Computed values

PET-OMAD-S (machine-learned potential) predicts that a (10-10) slab of IrV3Zr2 (P63/mmc) (4.4 Å thick film) has a surface energy of 2.22 J/m².
HSE03 gives a (11-20) slab of Ga3InN2As2 (P3m1) (5.4 Å thick film) (remark: doubtful: it includes the strain energy of another functional's geometry) a surface energy of 0.13 J/m².
HSE gives a (110) slab of In2GeSTe2 (I4mm) (11.8 Å thick film) (remark: doubtful: it includes the strain energy of another functional's geometry) a surface energy of 0.05 J/m².
r²SCAN gives a (100) slab of ordered Si1.5Ge0.5C (Pmn21) (4.7 Å thick film) a surface energy of 2.01 J/m².
LDA gives a (110) slab of ordered AgCl0.5Br0.5 (I-42d) (10.6 Å thick film) (remark: doubtful: it includes the strain energy of another functional's geometry) a surface energy of 0.11 J/m².
mBEEF predicts that a (001) slab of Al (aluminum) (P4132) (5.2 Å thick film) (remark: doubtful: it includes the strain energy of another functional's geometry) has a surface energy of 0.89 J/m². In experiments on Al (fcc, Fm-3m), the mean surface energy is 1.169 J/m² (polycrystal, ultrasonic measurement).
GGA-PBEsol predicts that a (010) slab of Mo2Si3C5 (Imm2) (7.6 Å thick film) has a surface energy of 1.44 J/m².
SevenNet-l3i5 (machine-learned potential) predicts that a (101) slab of Rh2SrAs2 (I4/mmm) (19.1 Å thick film) has a surface energy of 0.57 J/m².
SevenNet-0 (machine-learned potential) gives the (10-10) surface of AgMnSe2 (P-3m1) (6.5 Å film) a surface energy of 0.22 J/m².
HSE03 predicts that a (010) slab of Ga5Co2La (Immm) (6.8 Å thick film) (remark: doubtful: it includes the strain energy of another functional's geometry) has a surface energy of 1.30 J/m².
GGA-PBEsol gives the (111) surface of Ti2Rh6B (Fm-3m) (13.5 Å film) a surface energy of 2.60 J/m².
WC predicts that a (11-20) slab of Be2MgP2 (P-3m1) (10.9 Å thick film) (remark: doubtful: it includes the strain energy of another functional's geometry) has a surface energy of 1.15 J/m².